First-principles data

Compound & Symmetry & System & Theory & Remark & Ionization potential [eV] \\
\hline
NaAlTe2 & I4/mcm & (110) surface & r2SCAN+rVV10 & - & 4.11 \\
ordered Hg$_{0.25}$Cd$_{0.75}$O (010) surface & Pmn2$_1$ & - & DFT-r2SCAN & - & 5.92 \\
Br$_2$ClGd (001) surface & C2/m & - & r2SCAN+rVV10 & - & 7.88 \\
NiO$_6$TeTi (110) surface & P4$_2$nm & - & r2SCAN+U & - & 7.51 \\
defect chalcopyrite ZnGa2S4 & I-4 & (100) surface & r2SCAN+rVV10 & - & 6.52 \\
praseodymium copper selenide (PrCuSe$_2$) & P2$_1$/c & (11$\bar{1}$)-oriented surface & DFT-r2SCAN & 4f levels left out & 5.09 \\
Ca1 F6 Si1 (100) surface & Fm-3m & - & DFT-r2SCAN & - & 9.31 \\
perovskite BiO$_3$Sr (100) surface & - & - & r2SCAN+rVV10 & - & 3.99 \\